DFT results

When rhombohedral I6 K2 Sc1 Tl1 (#146) is calculated with r2SCAN, the unit-cell edge length a is 8.526 Å and the cell parameter along the c axis is 21.57 Å.